r2SCAN+rVV10 predicts that the reaction Si-H* + Al(NMe2)3 → Si-Al(NMe2)2* + HNMe2 (ligand exchange on a hydrogen-ended surface) on Si(100)-(2×1), with one H on each dimer atom (1.18 nm² cell) (remark: its k-points omit Γ, so the gap may be too wide) has an E_HOMO (slab, vs. vacuum, before reaction) of -5.26 eV, a vacuum-aligned lowest empty level of the slab before the surface reaction of -3.56 eV and an energy of the slab's highest occupied state with respect to vacuum after reaction and desorption of any gaseous byproduct of -4.89 eV.
r2SCAN+rVV10 gives the reaction O-Ge(OEt)3* + NH3 → O-Ge(NH2)(OEt)2* + EtOH (co-reactant's ligand exchange; following O-H* + Ge(OEt)4 → O-Ge(OEt)3* + EtOH; the grafted Ge is bonded to one O of the surface) on SiO2(101) (α-cristobalite, 4.9 single silanols/nm²) (1.63 nm² cell) an E_HOMO (slab, vs. vacuum, before reaction) of -7.24 eV, a vacuum-aligned lowest empty level of the slab before the surface reaction of -1.27 eV, an energy of the slab's highest occupied state with respect to vacuum after reaction and desorption of any gaseous byproduct of -6.92 eV and a lowest unoccupied eigenvalue of the final-state slab (E_vac = 0, any gas-phase product removed) of -1.32 eV.
r2SCAN+rVV10 predicts that the etch step (*Ge)2(*GeH)Ge• + Cl2(g) → (*Ge)2(*GeH)GeCl + Cl(g) (the dangling bond taking Cl from Cl2) on dimerized Ge(100)-(2×1) with one terminal Ge-H bond per dimer atom (1.28 nm² cell) (remark: its k-points omit Γ, so the gap may be too wide) has a HOMO level of the slab before the etch step (E_vac = 0) of -4.93 eV and a LUMO level of the slab before the etch step (E_vac = 0) of -4.18 eV.
r2SCAN+rVV10 predicts that the etch step (*N)2(*NH)SiH + HCl(g) → (*N)(*NH)SiHCl + *NH (HCl breaking the Si-N back bond (to *N)) on β-Si3N4(0001) with 6.0 NH and 6.0 Si-H per nm² (1.50 nm² cell) has a HOMO level of the slab before the etch step (E_vac = 0) of -5.15 eV, a LUMO level of the slab before the etch step (E_vac = 0) of -0.63 eV and an outward dipole moment of the cell at the TS relative to the unreacted surface of -0.21 e Å.
r2SCAN+rVV10 gives the etch step *AlBr + HBr(g) → *AlBr-Br + H (on 1 O), where Br is shared with Al (HBr splitting its H-Br bond; once the site has reacted with 1 HBr) on bare (1-102) surface of α-Al2O3 (1.22 nm² cell) a HOMO level of the slab before the etch step (E_vac = 0) of -6.98 eV, a LUMO level of the slab before the etch step (E_vac = 0) of -2.32 eV, a slab HOMO energy vs. vacuum after reaction, with any gas-phase product removed of -6.77 eV and a lowest unoccupied eigenvalue of the reacted slab, referenced to the vacuum level, with no gas-phase products present of -2.08 eV.
r2SCAN+rVV10 predicts that the reaction F* + H* → HF(g) (recombinative desorption) at the two atoms of one dimer (Ge-F and Ge-H) on otherwise Cl-covered Si(001)-2×1 (2.36 nm² cell) (remark: its k-points omit Γ, so the gap may be too wide) has an E_HOMO (slab, vs. vacuum, before reaction) of -6.39 eV, a vacuum-aligned lowest empty level of the slab before the surface reaction of -4.54 eV and an energy of the slab's highest occupied state with respect to vacuum after reaction and desorption of any gaseous byproduct of -6.20 eV.
r2SCAN+rVV10 predicts that the reaction O-H* + O-SiH(NMe2)2* → (O)2SiH(NMe2)* + HNMe2 (later ligand exchange; following O-H* + SiH(NMe2)3 → O-SiH(NMe2)2* + HNMe2; the grafted Si is bonded to one O of the surface) on hydroxylated monoclinic HfO2(001), with 7.6 bridging OH per nm² (1.06 nm² cell) has an energy of the slab's highest occupied state with respect to vacuum after reaction and desorption of any gaseous byproduct of -6.13 eV, a lowest unoccupied eigenvalue of the final-state slab (E_vac = 0, any gas-phase product removed) of -1.72 eV and a Δμ⊥ per cell after the step vs. the surface before it (positive outward, any gas product removed) of -0.03 e Å.